Computed values

## Al3 Cu1 Hf2 (P6₃/mmc, hexagonal)
r2SCAN results
computed band gap with spin-orbit coupling: 0.00 eV

## HoPtGe2 (Immm)
r2SCAN results
remark: 4f levels left out
computed band gap with spin-orbit coupling: 0.00 eV